DFT results

Calculations on C13H17NO in P2_1 with r2SCAN + spin-orbit coupling yield a spin-orbit-induced spin splitting in the valence band of 0.00 meV and a SOC-induced conduction-band spin splitting of 0.00 meV.
With r2SCAN shifted to the HSE06 gap, we obtain for K2TiOS2 in C2/c a b-axis refractive index at 589 nm of 2.01, a n (λ = 589 nm, E nearly ⊥ bc) of 2.18 and a refractive index n for 589 nm light polarised at 6° to the c axis of 2.58.
Calculations on CuGe2P3 in Imm2 with r²SCAN yield a 3d orbital population per Cu atom (occupied states) of 9.7, a DOS-weighted average of E − E_F over occupied Cu 3d states of -3.64 eV, a 4s orbital population per Ge atom (occupied states) of 1.3, a DOS-weighted average of E − E_F over occupied Ge 4s states of -10.76 eV, a 4p orbital population per Ge atom (occupied states) of 2.4 and a 3p orbital population per P atom (occupied states) of 3.7.
Calculations on Hf3Zr3ZnSb2 in P-62m with r²SCAN yield a DOS at the Fermi level of 0.44 per eV per atom.
Calculations on PdPtBi in C2/m with r²SCAN yield an unscreened Drude plasma frequency ħω_p of 5.37 eV, a minimum unscreened ħω_p over polarizations of 5.08 eV, an energy of the lowest plasmon mode of 11.88 eV, a plasmonic quality factor −ε_1/ε_2 at 633 nm of 0.49, a solar absorptance of an opaque sample of 34 % and a visible transmittance T_vis at a film thickness of 10 nm of 24 %.
Calculations on K3CdNp2O9 in P3m1 with r2SCAN+U yield an energy above the hull (EAH) of 60 meV per atom and a ρ of 6.13 g/cc.
With r²SCAN, we obtain for CaSn3S4 in Cmmm an intensity reflection coefficient at 450 nm of 43 %, an intensity reflection coefficient at 550 nm of 41 %, an intensity reflection coefficient at 633 nm of 41 % and an intensity reflection coefficient at 650 nm of 41 %.
With r²SCAN, we obtain for K2Br3F6 in C2/c a Br 4p partial density of states at the Fermi level per eV per Br atom of 0.55 and a F 2p partial density of states at the Fermi level per eV per F atom of 0.052.
Calculations on Na2Sc2VO6 in C2/m with r2SCAN+U shifted to the HSE06 gap yield a direct absorption edge (α = 1 μm⁻¹) of 3.17 eV, a calculated absorption onset energy minus bandgap of 0.10 eV, a direct absorption edge (α = 10 μm⁻¹) of 4.76 eV, an absorption coefficient at 589 nm from direct transitions of 0.00 per μm and an ideal solar cell efficiency for a 0.5 μm thick absorber with direct absorption only of 1.6 %.
With r2SCAN shifted to the HSE06 gap, we obtain for alpha-neodymium(III) sulfide a RI at 589 nm (along a) of 2.85, a b-axis refractive index at 589 nm of 2.87 and a refractive index along the c axis at 589 nm of 2.89.
Calculations on C15H11F2NO in P-1 with r2SCAN + spin-orbit coupling yield an electronic band gap at the r2SCAN+SOC level of 2.49 eV.
With r2SCAN+rVV10, we obtain for AsCl11 in P-1 an effective mass of holes at 23° to the a-axis of 7.2 m0, a hole effective mass at 20° from [110] of 8.0 m0 and a m_h* (2° from c*) of 30 m0.